Simulation summary

## ordered MgS₀.₅Se₀.₅ [R-3m, No. 166], -2% biaxial strain in the (0001) plane
PBEsol results
ΔE vs. the undeformed cell: 8.191 meV per atom
half-trace of the in-plane stress tensor (compression negative): -3.294 GPa